At the PET-OMAD-S (machine-learned potential) level, the neutral N interstitial in ordered Sc₂AsSe₀.₅S₀.₅ (space group P2/m) (32-atom simulation cell, with respect to the elemental phases) shows an energy of formation of 0.80 eV.
According to r2SCAN+rVV10, a neutral Mn-on-Pt antisite defect in ZrMnPt₂ (space group P4/mmm) (32-atom simulation cell, with respect to the elemental phases) (remark: doubtful: it includes the strain energy of another functional's geometry) has an energy of formation of 1.36 eV.
According to MACE-MPA-0 (machine-learned potential), a neutral Ni-on-Al antisite (10-fold site) in MgNi4Al8 (space group C2/m) (26-atom cell, from the pure elements) has an energy of formation of -0.43 eV.
According to HSE06, a neutral native B interstitial in VB₃ (space group R3̄m) (V-rich environment, 32 atoms per supercell) (remark: doubtful: it includes the strain energy of another functional's geometry) has an energy of formation of 3.07 eV.
At the r²SCAN level, a neutral native Al interstitial in ordered In₀.₅Al₀.₅P₀.₂₅As₀.₇₅ (space group Amm2) (32-atom simulation cell, with respect to the elemental phases) shows an energy of formation of 3.77 eV.
At the r²SCAN level, a neutral Al vacancy (site 1 of 6) in ordered Ga₀.₂₅Al₀.₇₅As (space group P3m1) (64-atom simulation cell, with respect to the elemental phases) shows an energy of formation of 4.28 eV.
According to PET-OMAD-S (machine-learned potential), a neutral native C interstitial in Nb₄AuZnC₂ (space group P6̄m2) (32-atom simulation cell, with respect to the elemental phases) has an energy of formation of 1.11 eV.
At the r²SCAN level, a neutral Ti-on-In antisite defect in Hf₂TiInC (space group P4/mmm) (30-atom simulation cell, with respect to the elemental phases) shows an energy of formation of 0.76 eV.
At the rMS-RPBEl level, a neutral Li interstitial in YSc5InN7 (space group Cm) (28-atom cell, from the pure elements) (remark: doubtful: it includes the strain energy of another functional's geometry) shows an energy of formation of 2.76 eV.
At the r2SCAN-L level, the neutral H interstitial in Pt₃In (space group C2/m) (In-rich environment, 32 atoms per supercell) (remark: doubtful: it includes the strain energy of another functional's geometry) shows an energy of formation of 0.43 eV.
According to LDA, a neutral Si vacancy (site 2 of 4) in TiSi2C3 (space group Cm) (48-atom cell, from the pure elements) (remark: doubtful: it includes the strain energy of another functional's geometry) has an energy of formation of 5.25 eV.
At the r2SCAN-L level, a neutral Zn-on-Mo antisite defect in ZnMoN₂ (space group P6₃mc) (32-atom simulation cell, with respect to the elemental phases) (remark: doubtful: it includes the strain energy of another functional's geometry) shows an energy of formation of 5.42 eV.